First-principles data

When an O atom (bonded to 1 In, 1 Ga and 2 Zn at 1.88 to 2.27 Å) in a-InGaZnO₄ obtained at a quenching rate of 3 K ps⁻¹ (melt-quench model no. 7, without defects) is calculated with DFT-r2SCAN (remark: such values missed their lab check; a learned potential made the glass), the quadrupole coupling C_Q of ¹⁷O is -2.94 MHz and the field-gradient asymmetry η is 0.28.